{"compound": "TlBaBiTeO6", "space_group": "P4/nmm", "method": "r2SCAN", "energy above the convex hull of competing phases [meV per atom]": 6}
{"compound": "ordered MgTe0.2Se0.6S0.2", "space_group": "No. 4", "method": "r2SCAN", "calculated band-gap energy [eV]": 3.34}
{"compound": "aluminium diboride", "space_group": "No. 191", "method": "PBEsol", "formation energy [eV/atom]": -0.07, "measured": "formation enthalpy -66.94 kJ/mol (298 K)"}
{"compound": "CsZr14Ga4Si8Sb2", "space_group": "Immm", "method": "r2SCAN", "γ (most stable face and termination) [J/m^2]": 0.26, "Φ (lowest-energy face, lowest-energy termination) [eV]": 1.80}